Computed values

BrOTl3 [P63/mmc, #194] was studied in r²SCAN+rVV10, where its calculated minimum direct band gap equals 1.51 eV and its calculated Eg (with SOC) equals 1.30 eV.